Computed values

At the PBE0-D3(BJ)//ωB97X-D3(BJ) level, the gas-phase dissociative electron attachment e⁻ + In(MeCp)Me2 → InMe2 + MeCp⁻ (remark: not checked against measurements) shows a 0 K thermochemical threshold energy of 0.88 eV. According to HSE06 on r2SCAN geometries, a Ga atom (bonded to 4 O; 3.39 Å from the defect) at an O vacancy (charge 0; the missing O was bonded to 1 In and 2 Ga; nearest metals Ga at 1.5 Å, Ga at 1.6 Å, In at 2.3 Å, Zn at 3.1 Å and Ga at 3.4 Å) in a-InGaZnO (In:Ga:Zn = 1:1:2) (remark: such values missed their lab check; a learned potential made the glass) has a ⁷¹Ga quadrupole coupling C_Q (eQV_zz/h) of 19.4 MHz. According to GGA-PBEsol, cubic MoAl12 (Im-3) (r2SCAN structure) has a G/A (ballistic) across (001) of 0.339 ×10¹⁵ S/m², a G/A (ballistic) across (110) of 0.352 ×10¹⁵ S/m² and a G/A (ballistic) across (111) of 0.348 ×10¹⁵ S/m². At the optB88-vdW//rev-vdW-DF2 level, the reaction Ti(CH3CH(CH3)OH)(CH3CH(CH3)O)(NH)* → Ti(CH3CH(CH3)O)(NH)* + CH3CH(CH3)OH* on N/Ti-terminated TiN(100) (remark: this method puts whole depositions too far uphill) shows a ΔE_rxn (species adsorbed separately) of 0.22 eV. According to GGA-PBEsol, amorphous FeSi2 (melt-quenched, begun with parallel moments) (remark: a learned potential made the glass) has a Fe–Fe distance of closest approach of 2.44 Å, a minimum Fe–Si nearest-neighbour separation of 2.11 Å and a Si–Si distance of closest approach of 2.25 Å. According to GGA-PBEsol, La_Ru in Ru(0001)/a-SiO2/Ru(0001) (O excess of 1.1 nm⁻²) (1.2 Å from the electrode's outer plane at interface 1, at a site bonded to 1 O + 9 Ru, 10.5×10¹³ per cm²) (remark: one site in one model; the defect moves or rebonds away from this site; another form of the defect shifts it differently; only its sign was checked against measurements) has a shift in electron barrier height (positive if the EWF increases) of -0.66 eV. According to transition-state theory on HSE06-D3(BJ)//r2SCAN+rVV10, the reaction O-H* + WF6 → O-WF5* + HF at a full inhibitor layer of acetic acid (bound by AcOH + OH* → C2H3O2* + H2O; 3.4 per nm²), less one molecule per cell, on amorphous SiO2 surface with an OH density of 4.1 nm⁻² (1.45 nm² cell, gas at 10 Pa) (remark: not checked against measurements; one patch of a glass that a learned potential made; the slab has a lower form; with estimated vibrations) has a log10 of the site-normalised net rate (s⁻¹) at 250 °C, parallel reactions not considered of -5.1, a log10 of the site-normalised net rate (s⁻¹) at 400 °C, parallel reactions not considered of -4.0 and a log10 of the site-normalised net rate (s⁻¹) at 550 °C, parallel reactions not considered of -3.2. According to r2SCAN+rVV10, the reaction RuO4 → RuO3* + O* at a full inhibitor layer of 2,2,6,6-tetramethyl-3,5-heptanedione (enol) (bound by Hthd → C11H19O2* + ½ H2; 1.3 per nm²), less one molecule per cell, on pristine Cu(111) (1.48 nm² cell) (remark: the inhibitors move aside, over an unknown barrier) has a Bader partial charge on the reacting Ru atom in the transition-state structure of 1.45 e and a Bader partial charge on the reacting O atom in the transition-state structure of -1.02 e. According to a collision-limit estimate on ωB97M-V//PBE0-D3(BJ), the gas-phase reaction SiCl3(iPr-amd) → SiCl3 + iPr-amd (iPr-amd: N,N'-diisopropylacetamidinato) (remark: not checked against measurements) has an upper-limit estimate of log10(k_∞ / s⁻¹) at T = 200 °C of -25.6, an upper-limit estimate of log10(k_∞ / s⁻¹) at T = 300 °C of -17.5 and an upper-limit estimate of log10(k_∞ / s⁻¹) at T = 400 °C of -11.8. According to HSE, V_C–As_Si in 4H-silicon carbide (4H polytype, charge 0, spin 1/2, on the hexagonal site of Si and the quasi-cubic site of C, about Cs symmetry) has a total spin population on the As atoms of 0.04 electrons, a total spin population on the C atoms of 0.29 electrons and a total spin population on the Si atoms of 0.67 electrons. According to r²SCAN, an O atom (bonded to 2 In and 2 Zn; 3.32 Å from the defect) at an O vacancy (charge +2; the missing O was bonded to 4 In; nearest metals In at 2.3 Å, In at 2.4 Å, In at 2.5 Å, In at 2.6 Å and In at 3.6 Å) in amorphous In-Ga-Zn oxide (In:Ga:Zn = 3:1:1) (remark: such values missed their lab check; a learned potential made the glass) has a ¹⁷O quadrupole coupling constant (C_Q) of -3.51 MHz and a quadrupolar asymmetry of 0.29. According to PBE0-D3(BJ)//ωB97X-D3(BJ), the gas-phase dissociative electron attachment e⁻ + Cu(acac)(OH2) → Cu(OH2) + acac⁻ (acac: acetylacetonato) (remark: not checked against measurements) has a 0 K thermochemical threshold energy of 1.04 eV. According to r2SCAN-D4//ωB97X-D3(BJ), the reaction OsO2F2(g) + e⁻ → OsO2F⁺(g) + F⁻(g) + e⁻ (remark: not checked against measurements) has a 0 K thermochemical threshold energy of 10.43 eV. At the HISS level, V_N defect in the interface region of SiO2 on GaN(1-100) (1.8 Å into the GaN from interface 2, at a site bonded to 4 Ga) (remark: one site in one model; one charge is only metastable; the same calculation in HSE06 missed its lab check) shows a (-1/-3) charge transition level above the VBM of GaN of 5.24 eV. At the r2SCAN with semicore states level, an O atom (bonded to 2 In and 1 Ga at 1.82 to 2.15 Å) in low-density amorphous InGaZnO4 (4.75 g/cm³) (defect-free, quenched sample 4) (remark: such values missed their lab check; a learned potential made the glass) shows a ¹⁷O quadrupole coupling constant (C_Q) of 4.94 MHz. At the r2SCAN + SOC + Boltzmann transport with a constant relaxation time level, tetragonal MoBe12 (I4/mmm) (r2SCAN structure) (remark: the same calculation in r2SCAN missed its lab check on Hall coefficients for a constant mean free path; the mean Hall coefficient's sign depends on the scattering that is assumed) shows an ordinary Hall coefficient R_0 at 295 K in a weak field parallel to a (negative for electron-like carriers) of 4.73 ×10⁻¹⁰ m³/C, a normal Hall coefficient at 295 K in a weak magnetic field parallel to c (negative for n-type conduction) of 12.4 ×10⁻¹⁰ m³/C and an ordinary Hall coefficient R_0 in the weak-field limit at 295 K, averaged over directions (negative for electron-like carriers) of 7.28 ×10⁻¹⁰ m³/C. At the r²SCAN level, Al_In with added H near the a-HfO2/a-In3GaZn2O8 interface (3.3 Å into the amorphous In3GaZn2O8 from interface 1) (remark: one site in one model; not checked against measurements) shows a dissociation energy for release of a free H atom, defect charge q = +1 in both initial and final states of 4.65 eV, a detachment energy of hydrogen as a free atom when the Fermi level lies at the valence band edge of amorphous In3GaZn2O8 of 4.04 eV, a hydrogen binding energy (positive when bound, relative to the free atom) for a midgap Fermi level in amorphous In3GaZn2O8 of 3.45 eV and a binding energy of H relative to a free H atom (positive if bound), Fermi level at the CBM of amorphous In3GaZn2O8 of 2.86 eV. At the GGA-PBEsol level, the band of the twist of CH2 bonded to two C (one mode per cell) at the reacting site after the step N-H* + Si(nPr)Cl3 → N-Si(nPr)Cl2* + HCl on β-Si3N4(0001) functionalized with NH2 at 6.0/nm² and NH at 6.0/nm² (1.5 nm² cell) (remark: such values missed their lab check in r2SCAN+rVV10; the product may have lower forms) shows a harmonic vibrational wavenumber ν̃ of 1275 cm-1. At the PBE0-D3(BJ)//ωB97X-D3(BJ) level, the gas-phase dissociative electron attachment e⁻ + Zr(MeCp)Me(OMe) → Zr(MeCp)(OMe) + CH3⁻ (remark: not checked against measurements) shows a 0 K thermochemical threshold energy of 2.98 eV. At the HSE level, Cl_F in cubic calcium fluoride (remark: the carriers may be the host's own; a charge may not be stable; the host's gap may be too narrow) shows a (4+/2+) defect level above the top of the valence band of 0.47 eV, a (4+/2+) defect level below the bottom of the conduction band of 8.97 eV, a (2+/0) defect level above the top of the valence band of 1.70 eV and a (2+/0) defect level below the bottom of the conduction band of 7.75 eV. At the HISS level, N on O's site in amorphous In-Ga oxide (In:Ga = 1:1) (remark: a learned potential made the glass; not checked against measurements, and a related check on crystals missed) shows a standard deviation across sites of the reaction energy ΔE for V_O (q = 0) + ½N2 → filled vacancy (q = -1) at E_F = E_CBM of 0.63 eV and a standard deviation across sites of the reaction energy ΔE for V_O (q = +2) + ½N2 → filled vacancy (q = -1) at E_F = E_CBM of 1.09 eV. According to PBEsol on HSE06 geometries, V_Ga–Sn_Ga in wurtzite gallium nitride (P6_3mc) (charge -1, spin 1/2, about C1 symmetry, nucleus: N with 3 Ga at 1.92 to 1.93 Å, with the most spin) has an isotropic part of the nitrogen-14 hyperfine tensor of 23.4 MHz, an axial part b of the ¹⁴N hyperfine interaction (A∥ = a_iso + 2b) of 28.3 MHz, an e²Qq/h (¹⁴N) of 2.17 MHz and a spin density integrated over the atom's Voronoi cell of 0.625 electrons. At the r2SCAN + SOC level, tetragonal Mg2Ir5ZnB2 (P4/mbm) (r2SCAN structure) shows a ρλ along the a axis at constant λ of 29.8 ×10⁻¹⁶ Ω m², a resistivity–mean free path product for transport along c, constant-λ approximation of 7.33 ×10⁻¹⁶ Ω m² and a ρλ product (constant mean free path, from the direction-averaged conductivity) of 14.7 ×10⁻¹⁶ Ω m². At the LAK on r2SCAN geometries level, As-substituted 3C-SiC (F-43m) at a doping level of 3.0×10²¹ atoms/cm³ (6.25% of C lattice positions) (periodic array of neutral dopants, at the undoped r2SCAN lattice, no spin-orbit coupling) (remark: not checked against measurements) shows a ΔE on doping of the lowest split VBM level of -0.951 eV, a Bloch spectral weight of the lowest level of the split VBM of 13 %, a ΔE on doping of the 2nd-lowest split VBM level of 0.153 eV and a spectral weight w of the second-lowest-lying state split from the VB edge of 84 %. At the ωB97M-V//PBE0-D3(BJ) level, the gas-phase reaction WCl5(OEt) → WCl5 + OEt (remark: not checked against measurements; unsure, as CCSD(T) disagrees; spin-orbit coupling is treated only roughly) shows a bond dissociation enthalpy at 298 K of 247.3 kJ/mol, a ΔG_rxn at 298 K and 1 bar of 190 kJ/mol, a ΔG_rxn at 500 K and 1 bar of 150 kJ/mol and a ΔG_rxn at 700 K and 1 bar of 110 kJ/mol. According to r2SCAN + a Boltzmann size-effect model, V2GaC (P63/mmc) ((10-11) top surface, current along [-12-10], single crystal with fully diffuse surfaces) (remark: not checked against measurements; its bulk resistivity comes from a calculation that missed its lab check) has a resistivity of a 5 nm wide square wire at 295 K of 33.9 micro-ohm cm, a resistivity of a 10 nm wide square wire at 295 K of 25.4 micro-ohm cm and a resistivity of a 20 nm wide square wire at 295 K of 21.2 micro-ohm cm. According to r2SCAN-D4//ωB97X-D3(BJ), the gas-phase dissociative electron attachment e⁻ + GeCl3(OtBu) → GeCl3⁻ + OtBu (remark: not checked against measurements) has a 0 K thermochemical threshold energy of -0.29 eV. According to r2SCAN+rVV10, MoO2Cl2 adsorbed on bare rutile SnO2(110) (coverage 0.78 per nm², intact) (remark: partly dissociated, with a bond stretched by over 18%; at best metastable, as a reacted form is lower in r2SCAN+rVV10; a bond of the surface opens) has a shortest adsorbate–surface O–Sn distance of 2.09 Å, a shortest adsorbate–surface Mo–O distance of 1.81 Å, a largest-magnitude change in Mo-O bond length on adsorption (signed) of 0.373 Å and a largest-magnitude change in Mo-Cl bond length on adsorption (signed) of 0.074 Å. At the r2SCAN+rVV10//rev-vdW-DF2 level, CH3C(CH)C(CH2)CH3 on CsCl-type RuSi(110) terminated by both Ru and Si (remark: the same calculation in rev-vdW-DF2 missed its lab check) shows an E_f (vs. CH4(g), H2(g)) of 5.57 eV. According to r²SCAN, Cr substituting for Rh at the (111) coherent twin boundary in cubic rhodium (Fm-3m) has a local magnetic moment on Cr in the site adjacent to the fault plane of 2.53 μ_B and a magnetic moment of Cr far from the fault of 2.50 μ_B. At the PBE0-D3(BJ) level, the gas-phase reaction WI5 → WI4 + I shows a R(W-I_LG) in the reactant, LG = leaving group of 2.655 Å, a total Wiberg-Mayer bond order to the leaving ligand of 0.98, an inverse compliance constant of the breaking bond of 134 N/m, a Q_Bader(L), L = leaving ligand, reactant geometry of -0.32 e and an unrelaxed electronic dissociation energy of 215 kJ/mol. According to harmonic transition-state theory on rev-vdW-DF2, the CH3C(CH)CHC(CH3)CH2O + O → CH3C(C)CHC(CH3)CH2O + OH reaction with all species adsorbed on Ru(10-11) (remark: this method missed its lab check on barriers) has a log10 of the forward reaction rate per site in s⁻¹ at unit coverages and 200 °C of 0.5, a log10 of the forward reaction rate per site in s⁻¹ at unit coverages and 300 °C of 2.8, a log10 of the forward reaction rate per site in s⁻¹ at unit coverages and 400 °C of 4.4 and a log10 of the site-normalized backward rate constant in s⁻¹ at unit coverages, 300 °C of 3.4.